First-principles data

Calculations on a surface Co atom (bonded to 9 Co, and to Ru of the adsorbate; 0.1 Å below the adsorbate-free surface's top heavy atom) beside the adsorbed product of the step Ru(dmbd)(CO)3 → Ru(dmbd)(CO)2* + CO* (dmbd = 2,3-dimethylbutadiene) on clean (0001) surface of cobalt (surface concentration Γ = 1.19 nm⁻²) with r2SCAN+rVV10 (remark: the product may have lower forms) yield a shortest Co–Co bond length of 2.34 Å, a longest Co–Co bond of 2.64 Å and a length of the Co-Ru bond to the adsorbed species of 2.46 Å.